Compound & Method & Valence offset (film less substrate) [eV] & Conduction offset (film less substrate) [eV] \\
\hline
NaCl (110) [Fm-3m] on a Cu3NbS4 (110) [P-43m] substrate, coincidence cell 2 & r2SCAN+rVV10 with HSE06 band edges & -2.58 & 1.52 \\